r2SCAN run on intermetallic Cu3Ag in #129, F in an interstitial position (F_{i}) (remark: for that concentration alone, with the framework broken) finished: single-atom fluorine binding energy in the host = 1.18 eV
r2SCAN run on α-SrSiO3 in #15, F in an interstitial position (F_{i}) finished: single-atom fluorine binding energy in the host = 0.80 eV, V(host + one F atom) − V(host) = 9.0 Å³, change in total cell magnetisation on addition of one fluorine atom = 1 Bohr magnetons
r2SCAN run on intermetallic Sr4Pd5Zn3 in #187, F in an interstitial position (F_{i}) finished: single-atom fluorine binding energy in the host = 4.48 eV, V(host + one F atom) − V(host) = 8.6 Å³, change in total cell magnetisation on addition of one fluorine atom = 0.00 Bohr magnetons
PBEsol run on zirconium molybdenum carbide Zr4MoC5 in #166, F in an interstitial position (F_{i}) (remark: with one C atom pushed out of its site) finished: single-atom fluorine binding energy in the host = 2.35 eV, V(host + one F atom) − V(host) = 15.8 Å³
r2SCAN run on Ti3NiAl2C in Fd-3m, interstitial F finished: single-atom fluorine binding energy in the host = 3.49 eV, V(host + one F atom) − V(host) = 1.5 Å³, change in total cell magnetisation on addition of one fluorine atom = 0.00 Bohr magnetons
LDA run on tantalum molybdenum carbide TaMoC in #12, F in an interstitial position (F_{i}) finished: single-atom fluorine binding energy in the host = 0.79 eV, V(host + one F atom) − V(host) = 9.4 Å³, change in total cell magnetisation on addition of one fluorine atom = 0.00 Bohr magnetons
r2SCAN run on alpha-Al2O3 in R-3c, interstitial F (remark: with the framework broken) finished: single-atom fluorine binding energy in the host = -3.03 eV
r2SCAN run on nickel platinum silicide NiPt3Si4 in #11, F in an interstitial position (F_{i}) finished: single-atom fluorine binding energy in the host = 0.88 eV, V(host + one F atom) − V(host) = 15.8 Å³, change in total cell magnetisation on addition of one fluorine atom = 0.00 Bohr magnetons
r2SCAN run on Pd2Te in Pnma, interstitial F (remark: with the framework broken) finished: single-atom fluorine binding energy in the host = 1.54 eV
LDA run on Pd5Al2Si in Pbam, interstitial F finished: single-atom fluorine binding energy in the host = 1.03 eV, V(host + one F atom) − V(host) = 13.9 Å³, change in total cell magnetisation on addition of one fluorine atom = 0.00 Bohr magnetons
r2SCAN run on monoclinic CoGe, F in an interstitial position (F_{i}) finished: single-atom fluorine binding energy in the host = 1.14 eV, V(host + one F atom) − V(host) = 11.9 Å³, change in total cell magnetisation on addition of one fluorine atom = 0.52 Bohr magnetons
r2SCAN run on lanthanum nickel germanide LaNi5Ge3 in #63, F in an interstitial position (F_{i}) finished: single-atom fluorine binding energy in the host = 2.29 eV, V(host + one F atom) − V(host) = 12.5 Å³, change in total cell magnetisation on addition of one fluorine atom = 0.00 Bohr magnetons
r2SCAN run on Hf3C2O in C2/m, interstitial F finished: single-atom fluorine binding energy in the host = 2.87 eV, V(host + one F atom) − V(host) = 10.8 Å³, change in total cell magnetisation on addition of one fluorine atom = 0.00 Bohr magnetons
r2SCAN run on ZnGa in Cmcm, interstitial F finished: single-atom fluorine binding energy in the host = 2.28 eV, V(host + one F atom) − V(host) = 19.6 Å³, change in total cell magnetisation on addition of one fluorine atom = 0.00 Bohr magnetons
r2SCAN run on hafnium nitride Hf4N3 in #160, F in an interstitial position (F_{i}) finished: single-atom fluorine binding energy in the host = 3.62 eV, V(host + one F atom) − V(host) = 7.3 Å³, change in total cell magnetisation on addition of one fluorine atom = -1.82 Bohr magnetons
r2SCAN run on Y2(CN2)3 in C2/m, interstitial F (remark: may include the filling of a band) finished: single-atom fluorine binding energy in the host = 2.17 eV
r2SCAN run on palladium germanide Pd4Ge in #2, F in an interstitial position (F_{i}) finished: single-atom fluorine binding energy in the host = 0.50 eV, V(host + one F atom) − V(host) = 18.4 Å³, change in total cell magnetisation on addition of one fluorine atom = 0.00 Bohr magnetons
r2SCAN run on strontium copper nitride Sr6Cu3N5 in #105, F in an interstitial position (F_{i}) (remark: may include the filling of a band) finished: single-atom fluorine binding energy in the host = 4.96 eV
r2SCAN run on hafnium niobium oxide HfNbO4 in #109, F in an interstitial position (F_{i}) finished: single-atom fluorine binding energy in the host = 3.03 eV, V(host + one F atom) − V(host) = -7.1 Å³, change in total cell magnetisation on addition of one fluorine atom = 1 Bohr magnetons
r2SCAN run on PbZr2O2 in I4/mmm, interstitial F finished: single-atom fluorine binding energy in the host = 3.26 eV, V(host + one F atom) − V(host) = 11.7 Å³, change in total cell magnetisation on addition of one fluorine atom = 0.00 Bohr magnetons
r2SCAN run on Ti3SiN2 in #194, F in an interstitial position (F_{i}) finished: single-atom fluorine binding energy in the host = 1.48 eV, V(host + one F atom) − V(host) = 8.9 Å³, change in total cell magnetisation on addition of one fluorine atom = 0.00 Bohr magnetons
r2SCAN run on HfZr4N in C2/c, interstitial F finished: single-atom fluorine binding energy in the host = 4.34 eV, V(host + one F atom) − V(host) = 3.7 Å³, change in total cell magnetisation on addition of one fluorine atom = 0.00 Bohr magnetons
MS2 run on ordered W0.5Mo0.5 in #227, F in an interstitial position (F_{i}) (remark: sensitive to the k-mesh) finished: single-atom fluorine binding energy in the host = -2.56 eV
r2SCAN run on nickel palladium silicide NiPdSi2 in #11, F in an interstitial position (F_{i}) (remark: with the framework broken) finished: single-atom fluorine binding energy in the host = 0.65 eV
r2SCAN run on nickel platinum silicide Ni7PtSi8 in #2, F in an interstitial position (F_{i}) (remark: with the framework broken) finished: single-atom fluorine binding energy in the host = 0.02 eV
r2SCAN run on W11Mo5 in Pm, interstitial F finished: single-atom fluorine binding energy in the host = -1.83 eV, V(host + one F atom) − V(host) = 10.9 Å³, change in total cell magnetisation on addition of one fluorine atom = 0.00 Bohr magnetons
r2SCAN+rVV10 run on InSnSb in P3m1, interstitial F finished: single-atom fluorine binding energy in the host = 2.81 eV, V(host + one F atom) − V(host) = 17.0 Å³, change in total cell magnetisation on addition of one fluorine atom = 0.00 Bohr magnetons
r2SCAN run on bixbyite In2O3 in Ia-3, interstitial F (remark: may include the filling of a band) finished: single-atom fluorine binding energy in the host = 0.34 eV
r2SCAN run on magnesium platinum boride Mg2Pt6B in #123, F in an interstitial position (F_{i}) finished: single-atom fluorine binding energy in the host = 2.42 eV, V(host + one F atom) − V(host) = 9.6 Å³, change in total cell magnetisation on addition of one fluorine atom = 0.00 Bohr magnetons
r2SCAN run on Co8Ga in I4/mmm, interstitial F finished: single-atom fluorine binding energy in the host = -0.73 eV, V(host + one F atom) − V(host) = 14.2 Å³, change in total cell magnetisation on addition of one fluorine atom = 0.82 Bohr magnetons
PBEsol run on magnesium indium nitride Mg6In2N in #123, F in an interstitial position (F_{i}) finished: single-atom fluorine binding energy in the host = 3.99 eV, V(host + one F atom) − V(host) = 3.8 Å³, change in total cell magnetisation on addition of one fluorine atom = 0.00 Bohr magnetons
r2SCAN run on ScIrO4 in P21/c, interstitial F finished: single-atom fluorine binding energy in the host = 0.50 eV, V(host + one F atom) − V(host) = 1.8 Å³, change in total cell magnetisation on addition of one fluorine atom = 1 Bohr magnetons